DFT results

optB86b-vdW on r2SCAN geometries run on Ta5N6 [P63/mcm], substitutional Y on the Ta site, the lowest of the inequivalent sites (remark: not checked against measurements) finished: defect formation energy of dissolved Y, chemical potentials fixed by bulk Y and bulk Ta = -1.26 eV
RPBE on r2SCAN geometries run on TiSi2 (titanium disilicide) [Cmcm], substitutional Re on the Ti site (remark: not checked against measurements) finished: defect formation energy of dissolved Re, chemical potentials fixed by bulk Re and bulk Ti = 2.26 eV
r2SCAN+rVV10 on rescaled r2SCAN geometries run on V [Im-3m], Cl trapped at a vacancy, Cl next to 10 V, including the vacancy's formation, Cl taken from HCl with release of H2 (remark: not checked against measurements; run without spin, though r2SCAN would give the crystal moments) finished: E_sol (no ZPE) = 1.75 eV, energy of dissolution (r2SCAN ZPVE included) = 1.74 eV
PBEsol on r2SCAN geometries run on Ta2C (tantalum hemicarbide) [P-3m1], substitutional vanadium on the Ta site, rich limits set by the pure elements or spontaneous vacancies, ignoring other compounds (remark: not checked against measurements) finished: dissolution energy of V from bulk V (Ta-rich) = 0.51 eV, dissolution energy of V from bulk V (C-rich) = -0.49 eV